crystal, space group, functional, mean interband ε2 from 800 to 2500 nm
PdPt2Au, R-3m, r2SCAN meta-GGA, 50
Hf3Rh4, R-3, r2SCAN meta-GGA, 40